With DFT-r2SCAN, we obtain for Ba4SbI5 [Immm, orthorhombic] a theoretical density of 4.398 g/cm3, a mean nearest-neighbor separation of 3.483 Å, a unit-cell edge length a of 5.205 Å, a lattice constant b of 9.417 Å, a length of lattice vector c of 20.11 Å and an average Sb-site bond length (6 nearest neighbors) of 3.490 Å.

With DFT-r2SCAN, we obtain for Ti2Fe2Rh2AlGa [P-4m2, tetragonal] a theoretical density of 8.127 g/cm3, a mean nearest-neighbor separation of 2.563 Å, a unit-cell edge length a of 4.192 Å, a length of lattice vector c of 5.930 Å and an average Rh-site bond length (8 nearest neighbors) of 2.567 Å.

Calculations on V2Sn3SSe9 [P3m1, trigonal] with r2SCAN+rVV10 yield a theoretical density of 5.592 g/cm3, a mean nearest-neighbor separation of 2.618 Å, a unit-cell edge length a of 3.691 Å, a length of lattice vector c of 30.22 Å and an average V-site bond length (6 nearest neighbors) of 2.558 Å.

With DFT-r2SCAN, we obtain for BeMg3S4 [I-42m] a theoretical density of 2.149 g/cm3, a mean nearest-neighbor separation of 2.259 Å, a unit-cell edge length a of 5.477 Å, a length of lattice vector c of 10.83 Å and an average Mg-site bond length (4 nearest neighbors) of 2.442 Å.

Calculations on CdVF6 [Fm-3m, cubic] (spins alternating (111) planes) with DFT-PBEsol yield a theoretical density of 3.468 g/cm3 and a mean nearest-neighbor separation of 1.887 Å.

Calculations on Sn4PbSe5 [I4/m, tetragonal] with DFT-r2SCAN yield a theoretical density of 6.452 g/cm3, a mean nearest-neighbor separation of 2.986 Å, a unit-cell edge length a of 9.569 Å, a length of lattice vector c of 6.053 Å and an average Pb-site bond length (5 nearest neighbors) of 3.056 Å.

With DFT-r2SCAN, we obtain for PdIn2F5 [P4/mmm, tetragonal] a theoretical density of 4.792 g/cm3, a mean nearest-neighbor separation of 2.234 Å, a unit-cell edge length a of 5.938 Å, a length of lattice vector c of 4.236 Å and an average In-site bond length (10 nearest neighbors) of 2.982 Å.

With DFT-r2SCAN, we obtain for Ti5Ag3Ga2 [P3m1] a theoretical density of 6.897 g/cm3, a mean nearest-neighbor separation of 2.813 Å, a unit-cell edge length a of 2.918 Å, a length of lattice vector c of 22.94 Å and an average Ag-site bond length (12 nearest neighbors) of 2.900 Å.

With DFT-PBEsol, we obtain for CsVSb [P4/nmm] a theoretical density of 4.703 g/cm3, a mean nearest-neighbor separation of 2.985 Å, a unit-cell edge length a of 4.050 Å, a length of lattice vector c of 13.16 Å and an average V-site bond length (4 nearest neighbors) of 2.682 Å.

Calculations on In2SbAl2P5 [I-4m2, tetragonal] with DFT-r2SCAN yield a theoretical density of 3.788 g/cm3, a mean nearest-neighbor separation of 2.488 Å, a unit-cell edge length a of 4.051 Å, a length of lattice vector c of 29.94 Å and an average Sb-site bond length (4 nearest neighbors) of 2.720 Å.

Calculations on EuLiTeF [P4/nmm, tetragonal] with DFT-PBEsol yield a theoretical density of 6.126 g/cm3, a mean nearest-neighbor separation of 2.614 Å, a unit-cell edge length a of 4.207 Å, a length of lattice vector c of 9.357 Å and an average Li-site bond length (8 nearest neighbors) of 2.856 Å.

With DFT-r2SCAN, we obtain for V4AlSn [I422, tetragonal] a theoretical density of 6.183 g/cm3, a mean nearest-neighbor separation of 2.338 Å, a unit-cell edge length a of 6.020 Å, a length of lattice vector c of 5.180 Å and an average V-site bond length (5 nearest neighbors) of 2.597 Å.

Calculations on FePb [P6/mmm, hexagonal] with DFT-PBEsol yield a theoretical density of 11.42 g/cm3, a mean nearest-neighbor separation of 2.715 Å, a unit-cell edge length a of 5.379 Å, a length of lattice vector c of 4.578 Å and an average Pb-site bond length (6 nearest neighbors) of 2.740 Å.

Experimentally, unstrained CoSi (cubic, P213) has a density of 6.65 g/cm³. With DFT-r2SCAN, we obtain for B20 CoSi [P213] (-1.5% biaxial strain in the (110) plane) a theoretical density of 6.993 g/cm3, a mean nearest-neighbor separation of 2.277 Å, a d_min(Co–first shell) of 2.265 Å, a longest Co bond length in the first coordination shell of 2.725 Å and an ε_⊥ (normal to the (110) plane) of 1.166 %.

With DFT-r2SCAN, we obtain for CdMoN2 [P6_3mc, hexagonal] a theoretical density of 8.169 g/cm3, a mean nearest-neighbor separation of 2.110 Å, a unit-cell edge length a of 2.968 Å, a length of lattice vector c of 12.60 Å and an average Cd-site bond length (4 nearest neighbors) of 2.354 Å.

Calculations on Zn6Se4TeS [C222] with DFT-r2SCAN yield a theoretical density of 5.205 g/cm3, a mean nearest-neighbor separation of 2.426 Å, a unit-cell edge length a of 5.698 Å, a lattice constant b of 17.07 Å, a length of lattice vector c of 5.695 Å and an average Zn-site bond length (4 nearest neighbors) of 2.468 Å.